Simulation summary

bare W(110), reaction Ru(EtCp)2 → C14H17Ru* + H* (by C-H scission; Ru(EtCp)2 = bis(ethylcyclopentadienyl)ruthenium) at a full inhibitor layer of butylphosphonic acid (bound by BuPO3H2 → PC4H10O3* + ½ H2; 5.4 per nm²), 1.48 nm² cell by r²SCAN+rVV10 (remark: not checked against measurements; a structure isn't fully relaxed; from a constrained structure, not a true saddle; the inhibitors move aside, over an unknown barrier) => TS energy relative to separated reactants 5.59 eV, activation barrier from the adsorbed state 6.18 eV, shift of the transition-state energy by the inhibitor, inhibited less uninhibited surface, each at its best site 9.61 eV
AlIr (Pm-3m, no. 221), N substituting for Ir in an off-center position by RPBE + defect scattering theory (remark: not checked against measurements; may not be converged with the cell's size; spin-orbit coupling would change it) => dilute-limit defect resistivity per at.% 17.0 μΩ cm per at.%
a single Ru adatom on Cu(111) with Co in a quarter of its top layer by PBEsol (remark: the same calculation in r2SCAN+rVV10 missed its lab check on metal adatoms; a lower site may have been missed; the added element's arrangement is assumed) => adatom adsorption energy, E$_{ads}$ = E(slab+atom) − E(slab) − E(atom) -5.005 eV
amorphous In-Ga-Zn-O (In:Ga:Zn = 3:1:2), metal atom (of those within 4 Å) whose 1s level changes most at interstitial H (charge +1) by HSE06 ΔSCF on r²SCAN geometries (remark: not checked against measurements; a learned potential made the glass; without the cell's charged background, about 0.2 eV higher per unit of positive charge; some sites aren't minima in HSE06; some sites include a lasting rearrangement of the glass) => Ga 2p XPS binding-energy shift from the element's average in the defect-free film (mean over 6 Ga-occupied sites) 0.03 eV, minimum Ga 2p core-level binding-energy shift over 6 Ga sites (relative to the Ga mean in the defect-free film) -0.50 eV, Ga 2p core-level binding energy shift relative to the Ga average in the defect-free film (maximum over 6 sites where the atom is Ga) 0.58 eV, In 3d XPS binding-energy shift from the element's average in the defect-free film (mean over 10 In-occupied sites) 0.10 eV, minimum In 3d core-level binding-energy shift over 10 In sites (relative to the In mean in the defect-free film) -0.35 eV, In 3d core-level binding energy shift relative to the In average in the defect-free film (maximum over 10 sites where the atom is In) 0.39 eV
amorphous InGaZnO$_4$ (a-InGaZnO$_4$), O atom (bonded to 1 In and 2 Ga; 3.32 Å from the defect) at an O vacancy (charge +2; the missing O was bonded to 2 In and 1 Zn; nearest metals In at 1.9 Å, In at 2.3 Å, Zn at 2.4 Å, Ga at 3.4 Å and Ga at 3.5 Å) by r²SCAN (remark: not checked against measurements; a learned potential made the glass; includes a lasting rearrangement of the glass; without the cell's charged background, about 0.2 eV higher per unit of positive charge; with the core hole its sign may differ) => O 1s XPS binding energy shift (initial-state approximation) referenced to the mean of all O sites in the defect-free film 0.03 eV, initial-state ΔBE(O 1s) vs. the same atom without the defect -0.10 eV
surface reaction SiF$_2$CH$_3$_ads → SiFCH$_3$_ads + F_ads on single-crystal Ru(0001) by optB88-vdW//rev-vdW-DF2 (remark: not checked against measurements) => reaction energy for separately adsorbed reactants and products 0.73 eV
protonolysis reaction NbF$_5$(g) + N$_2$H$_4$(g) → Nb(NH$_2$NH)F$_4$(g) + HF(g) by transition-state theory with Eckart tunneling on CCSD(T)//ωB97X-D3(BJ) (remark: the same calculation in ωB97M-V missed its lab check on rates; the pair may be trapped as a complex; its basis overbinds saddles with such heavy atoms, so the barrier is probably too low) => log10 of the high-pressure-limit rate constant (cm³ molecule⁻¹ s⁻¹) at 100 °C -16.8, log10 of the high-pressure-limit rate constant (cm³ molecule⁻¹ s⁻¹) at 200 °C -16.3, log10 of the high-pressure-limit rate constant (cm³ molecule⁻¹ s⁻¹) at 300 °C -16.0, log10 of the high-pressure-limit rate constant (cm³ molecule⁻¹ s⁻¹) at 400 °C -15.7
reaction HCl + [Al(OH)3(NH2)]⁻ → NH3 + [AlCl(OH)3]⁻ in aqueous solution, un-ionized molecules at 1 M in pure water, without explicit solvation by ωB97M-V/C-PCM//B3LYP-D4 (remark: checked against only a few measurements) => reaction free energy at 25 °C -131.5 kJ mol⁻¹
Si substituting for one Mo atom at a depth of 0.7 Å in Mo(111) by rev-vdW-DF2 (remark: this method missed its lab check on pure metals) => E$_f$(Si_Mo) with respect to solid Si and Mo -1.14 eV, E$_{seg}$ (vs. equivalent site 5.2 Å deep, negative when this site is preferred) -1.05 eV
gas-phase reaction SnMeF3 → SnF3 + Me by ωB97M(2)//PBE0-D3(BJ) => enthalpy of bond dissociation at 298 K 304.8 kJ mol⁻¹
the reaction SiCl2I2* → SiCl2I* + I* on Si-terminated MnP-type RhSi(011) (axes b < a < c) by RPBE//rev-vdW-DF2 (remark: not checked against measurements) => reaction energy for separately adsorbed reactants and products -1.04 eV
amorphous SiO2 with 4.1 OH per nm², reaction O-H* + SiH2I2 → O-SiHI2* + H2 (first ligand exchange), 1.45 nm² cell by rev-vdW-DF2//r²SCAN+rVV10 (remark: not checked against measurements; one patch of a glass that a learned potential made) => energy of adsorption of the unreacted species (exothermic taken as negative) -0.73 eV, ΔE from infinitely separated reactants to infinitely separated products -1.17 eV, energy of the separated products relative to the separated reactants for the best site identified -1.36 eV, ΔE (separated reactants → adsorbed products, before desorption) -1.25 eV, gaseous product desorption energy 0.08 eV
C2 adsorbed on the Si-terminated NiSi$_2$(111) surface by r²SCAN+rVV10//rev-vdW-DF2 (remark: the same calculation in rev-vdW-DF2 missed its lab check) => formation energy (reference species: CH$_4$(g), H$_2$(g)) 4.89 eV
aqueous-phase ligand exchange [Pt(H$_2$O)$_4$]²⁺ + CH$_2$N$_5$⁻ → [Pt(CH$_3$N$_5$)(OH)(H$_2$O)$_2$]⁺ + H$_2$O, ligand, in any protonation state: 5-aminotetrazolate by PBE0-D3(BJ)/SMD//B3LYP-D4 with no outer waters (remark: the same calculation in ωB97M-V/SMD missed its lab check; the method's mean absolute error on like measurements is 8.8 log units) => lg K for complex formation at 25 °C 25.0
gas-phase dissociative electron attachment e⁻ + TaF4(OSiMe3) → TaF3(OSiMe3) + F⁻ by PBE0-D3(BJ)//ωB97X-D3(BJ) (remark: not checked against measurements) => E$_{th}$ (thermochemical, 0 K) 2.78 eV
amorphous Al2O3 on β-Ga2O3(-201), Ga atom (bonded to 4 O at 1.83 to 1.92 Å; 0.4 Å into the β-Ga2O3 from the interface) in a stack by PBEsol ΔSCF on HSE06 geometries (remark: atoms' shifts narrowly missed their lab check; one small model of the interface; the glass has partly ordered) => E$_B$(Ga 2p) − mean E$_B$(Ga 2p, β-Ga$_2$O$_3$ interior) 0.22 eV, initial-state part of the Ga 2p shift (relative to the mean line inside the β-Ga2O3) 0.25 eV, final-state (screening) part of the Ga 2p shift (relative to the mean line inside the β-Ga2O3) -0.03 eV
transition state in the aqueous cleavage of the Hf-O bond of Hf(OH)3-OAl(OH)2(H2O) (a cluster model of doped or mixed HfO2) by OH⁻, 3 further explicit waters, etchant at 1 mol/L, hydrolysis; at this point: Hf-O breaks by ωB97M-V/SMD//B3LYP-D4 => bond order (Wiberg) of the Hf–O linkage to the departing fragment 0.07, intrinsic atomic orbital partial charge on the central hafnium atom 1.76 e, charge of the departing O atom in the intrinsic atomic orbital basis -0.93 e
shorted PbTiO$_3$-based FeCAP (P4mm phase, (001) orientation) with Pt(001) electrodes, 17 cation planes thick, ending in PbO, fcc Pt strained to fit the film, abrupt single-domain model, planes counted from the interface that the polarization points away from by r²SCAN+rVV10 (remark: not checked against measurements) => layer-resolved out-of-plane cation–anion polar shift (cation layer 13) 0.45 Å, layer-resolved out-of-plane cation–anion polar shift (cation layer 14) 0.33 Å, layer-resolved out-of-plane cation–anion polar shift (cation layer 15) 0.46 Å, layer-resolved out-of-plane cation–anion polar shift (cation layer 16) 0.33 Å, layer-resolved out-of-plane cation–anion polar shift (cation layer 17) 0.47 Å
gas-phase reaction AlH3(N(CH3)3) → AlH3 + N(CH3)3 by r²SCAN+rVV10//PBE0-D3(BJ) (remark: the same calculation in ωB97M-V missed its lab check) => ΔH_298K of reaction 142.2 kJ mol⁻¹
amorphous In-Ga-Zn-O (In:Ga:Zn = 4:2:3), O atom (neighbours Ga at 1.93 Å (which has 5 O), Zn at 2.02 Å (5 O), In at 2.24 Å (6 O), In at 2.26 Å (6 O)), defect-free quenched configuration #2, spectral broadening 1 eV, measured ZnO peak used as the energy calibration standard by r²SCAN with a full core hole (remark: such values missed their lab check; a learned potential made the glass) => O K-edge XANES onset energy at σ = 0.25 Mb 531.84 eV, centroid energy of the O K-edge absorption spectrum between 528 and 548 eV 538.60 eV, O K-edge XAS peak position (1st of 2 peaks) 533.5 eV, E$_{peak}$ (O K-edge XAS, 2nd of 2 peaks) 540.2 eV
gas-phase dissociative electron attachment e⁻ + TiF4(OMe2) → TiF3(OMe2)⁻ (as loosely held pieces) + F by ωB97M-V//ωB97X-D3(BJ) (remark: not checked against measurements; a ground state's spin is unsure) => E$_{th}$ (thermochemical, 0 K) 4.92 eV
perovskite SrTiO3 with 1 Zr for Ti in 4 formula units, (111) film at +2% biaxial strain, space group P1, pseudocubic axes a ≤ b ≤ c by PBEsol on r²SCAN+rVV10 geometries (remark: not checked against measurements; for one orientation of the dopants) => a-axis Born effective charge averaged over the Sr atoms 2.51 e, mean Born charge of strontium in the b direction 2.53 e, mean Sr Born charge Z* parallel to the c axis 2.57 e, a-axis Born effective charge averaged over the Zr atoms 6.50 e, mean Born charge of zirconium in the b direction 6.47 e, mean Zr Born charge Z* parallel to the c axis 6.49 e
adsorbed SiN on Si-terminated tetragonal MoSi$_2$(112) by r²SCAN+rVV10//rev-vdW-DF2 (remark: the same calculation in rev-vdW-DF2 missed its lab check; the surface itself rearranges) => formation energy (gas-phase references: NH$_3$, SiH$_4$, H$_2$) -0.09 eV
C (Fd-3m), B on C's site next to a vacancy of C, charge -1, spin 1, about C3v symmetry, nucleus: C with 4 C at 1.51 to 1.56 Å, 1.51 Å from the atom with the most spin, mean of 3 alike by HSE06 => ¹³C hyperfine A-tensor eigenvalue closest to zero -7.94 MHz, intermediate-magnitude principal value of the ¹³C hyperfine tensor -9.80 MHz, ¹³C hyperfine principal value A$_{zz}$ (largest in magnitude) -10.1 MHz, core-polarization correction to the ¹³C Fermi-contact hyperfine coupling 1.13 MHz